Calculated properties

* gas-phase dissociative ionization e⁻ + GaMe(NHtBu) → Ga(NHtBu)⁺ + CH3 + 2 e⁻: B2GP-PLYP-D3(BJ)//ωB97X-D3(BJ) (remark: not checked against measurements) 0 K thermochemical threshold energy 8.78 eV
* dissociative electron attachment to gas-phase AlCl(NH2)2 yielding Cl⁻ and Al(NH2)2: ωB97M-V//ωB97X-D3(BJ) (remark: not checked against measurements) 0 K thermochemical threshold energy 1.78 eV
* gas-phase dissociative electron attachment e⁻ + Sn(vinyl)3 → Sn(vinyl)2 + C2H3⁻: r2SCAN-D4//ωB97X-D3(BJ) (remark: not checked against measurements) 0 K thermochemical threshold energy 1.33 eV
* the gas-phase dissociative electron attachment e⁻ + MoCl3(NEtMe) → MoCl2(NEtMe) + Cl⁻: r2SCAN-D4//ωB97X-D3(BJ) (remark: not checked against measurements) 0 K thermochemical threshold energy 0.05 eV
* gas-phase dissociative electron attachment e⁻ + Si(tBu)Cl3 → Si(tBu)Cl2⁻ + Cl: r2SCAN-D4//ωB97X-D3(BJ) (remark: not checked against measurements) 0 K thermochemical threshold energy 2.63 eV
* gas-phase dissociative electron attachment e⁻ + InMe2(SH) → InMe2⁻ + SH: PBE0-D3(BJ)//ωB97X-D3(BJ) (remark: not checked against measurements) 0 K thermochemical threshold energy 2.21 eV
* gas-phase dissociative electron attachment e⁻ + SnCl2(SMe2) → SnCl(SMe2)⁻ (as loosely held pieces) + Cl: ωB97M-V//ωB97X-D3(BJ) (remark: not checked against measurements) 0 K thermochemical threshold energy 3.15 eV
* gas-phase dissociative ionization e⁻ + ZnCl(iPr-amd) → Zn(iPr-amd)⁺ + Cl + 2 e⁻, iPr-amd: N,N'-diisopropylacetamidinato: PBE0-D3(BJ)//ωB97X-D3(BJ) (remark: not checked against measurements) 0 K thermochemical threshold energy 11.02 eV
* the gas-phase dissociative ionization e⁻ + FeOBr → FeO⁺ + Br + 2 e⁻: CCSD(T)//ωB97X-D3(BJ) (remark: not checked against measurements; some of this molecule's thresholds have a large triples correction) 0 K thermochemical threshold energy 12.07 eV
* the gas-phase dissociative ionization e⁻ + Nb(OH)3 → Nb(OH)2 + OH⁺ + 2 e⁻: CCSD(T)//ωB97X-D3(BJ) (remark: not checked against measurements; a ground state's spin is unsure) 0 K thermochemical threshold energy 17.51 eV
* gas-phase dissociative electron attachment e⁻ + MoCl3(PMe3)2 → MoCl3(PMe3)⁻ + PMe3: B2GP-PLYP-D3(BJ)//ωB97X-D3(BJ) (remark: not checked against measurements) 0 K thermochemical threshold energy -0.44 eV
* the gas-phase dissociative ionization e⁻ + SnMe2(OH)2 → SnMe(OH)2⁺ + CH3 + 2 e⁻: CCSD(T)//ωB97X-D3(BJ) (remark: not checked against measurements) 0 K thermochemical threshold energy 10.16 eV
* gas-phase ion-pair formation e⁻ + ZnH(NEt2) → ZnH⁻ + NEt2⁺ (rearranged) + e⁻: r2SCAN-D4//ωB97X-D3(BJ) (remark: not checked against measurements) 0 K thermochemical threshold energy 7.39 eV
* the gas-phase dissociative ionization e⁻ + Re(O)H → ReO + H⁺ + 2 e⁻: CCSD(T)//ωB97X-D3(BJ) (remark: not checked against measurements; some of this molecule's thresholds have a large triples correction; a ground state's spin is unsure; lacks the spin-orbit correction) 0 K thermochemical threshold energy 16.65 eV
* GaH⁻ formation from gaseous GaH(OH2) by electron-induced dipolar dissociation with loss of H2O⁺: ωB97M-V//ωB97X-D3(BJ) (remark: not checked against measurements) 0 K thermochemical threshold energy 12.68 eV
* gas-phase dissociative ionization e⁻ + GeH3(SMe) → GeH2(SMe)⁺ + H + 2 e⁻: CCSD(T)//ωB97X-D3(BJ) (remark: not checked against measurements) 0 K thermochemical threshold energy 10.47 eV
* gas-phase BCl2⁺ production via e⁻ + BCl2(AsH3) → BCl2⁺ + AsH3 + 2e⁻: PBE0-D3(BJ)//ωB97X-D3(BJ) (remark: not checked against measurements) 0 K thermochemical threshold energy 8.01 eV
* the gas-phase dissociative ionization e⁻ + RhCp(PH3) → Rh(PH3)⁺ + Cp + 2 e⁻: ωB97M-V//ωB97X-D3(BJ) (remark: not checked against measurements; a ground state's spin is unsure) 0 K thermochemical threshold energy 9.60 eV
* dissociative electron attachment to gas-phase ReOBr yielding Br⁻ and ReO: r2SCAN-D4//ωB97X-D3(BJ) (remark: not checked against measurements; a ground state's spin is unsure; lacks the spin-orbit correction) 0 K thermochemical threshold energy 0.89 eV
* dissociative attachment of a free electron to CrO2F (gas phase, products CrO2⁻ and F): ωB97M-V//ωB97X-D3(BJ) (remark: not checked against measurements; the double hybrid and the other functionals disagree) 0 K thermochemical threshold energy 2.29 eV
* the gas-phase dissociative ionization e⁻ + TiMeCl2 → TiMeCl + Cl⁺ + 2 e⁻: ωB97M-V//ωB97X-D3(BJ) (remark: not checked against measurements) 0 K thermochemical threshold energy 17.71 eV
* dissociative attachment of a free electron to SnFI3 (gas phase, products SnI3⁻ and F): PBE0-D3(BJ)//ωB97X-D3(BJ) (remark: not checked against measurements) 0 K thermochemical threshold energy 0.47 eV
* gas-phase ion-pair formation e⁻ + GaMe(OiPr) → Ga(OiPr)⁺ + CH3⁻ + e⁻: ωB97M-V//ωB97X-D3(BJ) (remark: not checked against measurements) 0 K thermochemical threshold energy 9.64 eV
* the gas-phase dissociative electron attachment e⁻ + W(CF3)F5 → WF5⁻ + CF3: r2SCAN-D4//ωB97X-D3(BJ) (remark: not checked against measurements) 0 K thermochemical threshold energy -0.15 eV